Calculated properties

formula, symmetry, functional, result
Sr2Cu(SeO3)3, P-1, r²SCAN shifted to the HSE06 gap, zero-frequency electronic refractive index 1.80; optical dielectric constant 3.24; n(589 nm) 1.83; long-wavelength Δn 0.057; refractive-index anisotropy at 589 nm 0.069; Abbe number Vd 37
orthorhombic BaCu3Ga, "Imma, no. 74", DFT (r2SCAN), N(EF) 0.38 per eV per atom